{"formula": "ordered Zr0.75Ti0.25O2", "sg": "I-42m, #121", "xc": "r2SCAN meta-GGA", "ε(0)": 38}
{"formula": "PrCuS2", "sg": "P21/c, #14", "xc": "r2SCAN meta-GGA", "ε(0)": 18}
{"formula": "barium hydroxychloride (Ba(OH)Cl)", "sg": "Pnma, #62", "xc": "r2SCAN meta-GGA", "ε(0)": 12}
{"formula": "orthorhombic lanthanum ferrite", "xc": "r2SCAN+U and HSE06", "ε(0)": 32}
{"formula": "KCu2TaSe4", "sg": "Ama2, #40", "xc": "r2SCAN and r2SCAN+rVV10", "ε(0)": 10}
{"formula": "WMoSeS3", "sg": "P-6m2", "xc": "r2SCAN and r2SCAN+rVV10", "ε(0)": 12}
{"formula": "Li3Sr2C6O6N6F", "sg": "P63/m, #176", "xc": "r2SCAN meta-GGA", "ε(0)": 8}